Calculated properties

Ca-Cu-Au-Sn compound CaCuAuSn$_{2}$ in P1, triclinic
functional: r2SCAN+D3(BJ)
D(E) averaged from about 0.4 eV below to about 0.4 eV above E$_{F}$: 0.366 states/eV per atom

Mn-Fe-Ni compound MnFe$_{3}$Ni$_{8}$ in Fmmm, orthorhombic, +1.5% shear strain between [001] and [010]
functional: HSE06
D(E) averaged from about 0.4 eV below to about 0.4 eV above E$_{F}$: 0.262 states/eV per atom
spin polarisation of the electronic states near the Fermi level: -17.99 %
maximum site-projected spin moment: 3.828 μB

cobalt zinc boride Co$_{3}$Zn$_{2}$B$_{2}$ in Cmmm, orthorhombic, no spin
functional: optB88-vdW
remark: doubtful: the average over energy may be far from the value at the Fermi level itself, and can even change the other way
D(E) averaged from about 0.4 eV below to about 0.4 eV above E$_{F}$: 0.787 states/eV per atom

Cr$_{4}$Ba$_{2}$As$_{4}$N in Pmmm, orthorhombic, no spin
functional: PBEsol
D(E) averaged from about 0.4 eV below to about 0.4 eV above E$_{F}$: 1.016 states/eV per atom
energy difference ΔE relative to the ferromagnetically initialised solution: 140.8 meV per Cr atom

V2MnPd9 in P4/mmm
functional: PBEsol+SOC
D(E) averaged from about 0.4 eV below to about 0.4 eV above E$_{F}$: 0.895 states/eV per atom
maximum site-projected spin moment: 3.948 μB
maximum absolute site-resolved orbital moment m$_{orb}$: 0.012 μB

Mn-Ni compound MnNi$_{2}$ in C2/m, monoclinic, +1.5% uniaxial strain along [010]
functional: PBEsol
D(E) averaged from about 0.4 eV below to about 0.4 eV above E$_{F}$: 1.171 states/eV per atom
maximum site-projected spin moment: 2.765 μB
E(ε) − E(0): 1.437 meV atom⁻¹
uniaxial normal stress (compression negative): 3.006 GPa

Hf$_{12}$Te$_{3}$S in P1, triclinic
functional: OFR2
D(E) averaged from about 0.4 eV below to about 0.4 eV above E$_{F}$: 0.668 states/eV per atom

Ir$_{2}$RbCs$_{3}$Cl$_{2}$Br$_{10}$ in Pmm2, orthorhombic
functional: BEEF-vdW
D(E) averaged from about 0.4 eV below to about 0.4 eV above E$_{F}$: 0.655 states/eV per atom
spin polarisation of the electronic states near the Fermi level: -38.10 %
maximum site-projected spin moment: 0.593 μB

GeSi$_{10}$C$_{5}$ in P3m1, trigonal, at 16 GPa
functional: PBEsol
D(E) averaged from about 0.4 eV below to about 0.4 eV above E$_{F}$: 0.272 states/eV per atom

MoHf$_{5}$C$_{4}$N$_{2}$ in C2/m, monoclinic, on the lattice of Hf5ZrC4N2
functional: PBEsol
D(E) averaged from about 0.4 eV below to about 0.4 eV above E$_{F}$: 0.273 states/eV per atom

niobium ruthenium oxide NbRu$_{3}$O$_{8}$ in C2/m, monoclinic, +2% biaxial strain in the (001) plane, other dimensions held
functional: PBEsol
D(E) averaged from about 0.4 eV below to about 0.4 eV above E$_{F}$: 0.738 states/eV per atom
E(ε) − E(0): 14.59 meV atom⁻¹
avg. in-plane stress (+ = tension): 10.84 GPa

La-Ir-Ru-Zn compound La$_{8}$IrRuZn$_{6}$ in Cmmm, orthorhombic, at 3 GPa
functional: OFR2
D(E) averaged from about 0.4 eV below to about 0.4 eV above E$_{F}$: 0.756 states/eV per atom

Pd-Cu compound PdCu$_{4}$ in P4$_{2}$/m, tetragonal, +2.4% biaxial strain in the (001) plane
functional: r2SCAN
D(E) averaged from about 0.4 eV below to about 0.4 eV above E$_{F}$: 0.290 states/eV per atom
E(ε) − E(0): 4.453 meV atom⁻¹
avg. in-plane stress (+ = tension): 2.092 GPa

IrSbTe in P2$_{1}$/c, monoclinic
functional: LDA
D(E) averaged from about 0.4 eV below to about 0.4 eV above E$_{F}$: 0.096 states/eV per atom

Nb-Fe compound Nb$_{6}$Fe$_{7}$ in R$\bar{3}$m, rhombohedral, on the lattice of Nb6V7
functional: r2SCAN
D(E) averaged from about 0.4 eV below to about 0.4 eV above E$_{F}$: 0.923 states/eV per atom
spin polarisation of the electronic states near the Fermi level: 17.17 %
maximum site-projected spin moment: 2.866 μB

Zr6CN5 in C2/m
functional: vdW-DF2
D(E) averaged from about 0.4 eV below to about 0.4 eV above E$_{F}$: 0.319 states/eV per atom

Cr3Rh13 in Amm2, at 16 GPa
functional: WC
D(E) averaged from about 0.4 eV below to about 0.4 eV above E$_{F}$: 1.084 states/eV per atom
spin polarisation of the electronic states near the Fermi level: 7.69 %

Co-Cu-Al compound CoCu$_{4}$Al$_{7}$ in Cmm2, orthorhombic, at 16 GPa
functional: LDA
D(E) averaged from about 0.4 eV below to about 0.4 eV above E$_{F}$: 0.363 states/eV per atom

Co$_{2}$La$_{2}$SiGeP$_{2}$ in P2$_{1}$/m, monoclinic, no spin
functional: HISS
D(E) averaged from about 0.4 eV below to about 0.4 eV above E$_{F}$: 0.275 states/eV per atom

Ti$_{3}$TaSe$_{6}$Te$_{2}$ in P$\bar{6}$m2, hexagonal
functional: HSE06+D3(BJ)
D(E) averaged from about 0.4 eV below to about 0.4 eV above E$_{F}$: 0.417 states/eV per atom

SrMn2N3 in Cmcm, on the lattice of BaMn2N3
functional: TM
D(E) averaged from about 0.4 eV below to about 0.4 eV above E$_{F}$: 0.576 states/eV per atom

MoTa$_{4}$Si$_{3}$C$_{8}$ in P3m1, trigonal
functional: PBEsol
D(E) averaged from about 0.4 eV below to about 0.4 eV above E$_{F}$: 0.424 states/eV per atom

Y-Fe-Ag-Au compound Y$_{6}$Fe$_{4}$AgAu in I4/mmm, tetragonal
functional: GAM
D(E) averaged from about 0.4 eV below to about 0.4 eV above E$_{F}$: 1.526 states/eV per atom
spin polarisation of the electronic states near the Fermi level: -50.68 %
maximum site-projected spin moment: 2.879 μB

indium bismuth selenide InBiSe$_{2}$ in Pm, monoclinic
functional: HISS+SOC
D(E) averaged from about 0.4 eV below to about 0.4 eV above E$_{F}$: 0.212 states/eV per atom

RuGe2 in I4/mcm
functional: r2SCAN
D(E) averaged from about 0.4 eV below to about 0.4 eV above E$_{F}$: 0.491 states/eV per atom
G$_{Hill}$: 79.25 GPa
E$_{Hill}$: 205.4 GPa
elastic stiffness c11: 291.4 GPa
elastic stiffness c12: 108.6 GPa
elastic stiffness c13: 103.5 GPa

iron aluminum silicide Fe$_{9}$Al$_{2}$Si in P$\bar{3}$m1, trigonal
functional: HISS
remark: doubtful: the run may have ended in a false, metastable or unconverged electronic or spin state
D(E) averaged from about 0.4 eV below to about 0.4 eV above E$_{F}$: 0.362 states/eV per atom
spin polarisation of the electronic states near the Fermi level: -33.70 %
maximum site-projected spin moment: 2.956 μB

lacunar spinel GaNb$_{4}$S$_{8}$, at 8 GPa
functional: r2SCAN
D(E) averaged from about 0.4 eV below to about 0.4 eV above E$_{F}$: 0.451 states/eV per atom

Bi4SiS4 in Cc
functional: r2SCAN
D(E) averaged from about 0.4 eV below to about 0.4 eV above E$_{F}$: 0.327 states/eV per atom

iron cobalt nickel germanide Fe$_{2}$CoNiGe$_{8}$ in Immm, orthorhombic
functional: PBEsol
D(E) averaged from about 0.4 eV below to about 0.4 eV above E$_{F}$: 0.396 states/eV per atom
spin polarisation of the electronic states near the Fermi level: 20.29 %
maximum site-projected spin moment: 0.627 μB

calcium scandium selenide Ca$_{2}$Sc$_{3}$Se$_{6}$ in C2/m, monoclinic, on the lattice of Ca2Sc3S6
functional: HISS
D(E) averaged from about 0.4 eV below to about 0.4 eV above E$_{F}$: 0.210 states/eV per atom

Ba2CoB2O6 in R-3m, +2.4% biaxial strain in the (0001) plane
functional: optB88-vdW
remark: doubtful: the average over energy may be far from the value at the Fermi level itself, and can even change the other way
D(E) averaged from about 0.4 eV below to about 0.4 eV above E$_{F}$: 0.333 states/eV per atom

niobium titanium oxide NbTi$_{2}$O$_{6}$ in P4$_{2}$/mnm, tetragonal
functional: PBEsol
D(E) averaged from about 0.4 eV below to about 0.4 eV above E$_{F}$: 0.519 states/eV per atom